First-principles data

We ran PBE0-D3(BJ) on the gas-phase reaction Mo(MeCp)(CO)2(NO) → Mo(MeCp)(CO)2 + NO (remark: not checked against measurements; a ground state's spin is unsure) and found that its bond dissociation energy at 298 K (as an enthalpy) is 338.0 kJ/mol and its reaction entropy at 298 K and 1 bar is 173 J/(mol K).

We ran ωB97M-V//ωB97X-D3(BJ) on gaseous MgS (name: magnesium monosulfide) and found that its Mg 3s AO contribution to the excess-electron MO (optimized anion) is 50 %, its S 3p AO contribution to the excess-electron MO (optimized anion) is 29 %, its residual weight of the relaxed anion's extra-electron orbital after projecting out the occupied free-atom shells is 19 % and its √⟨r²⟩ of the excess-electron orbital at the anion's equilibrium structure is 2.5 Å.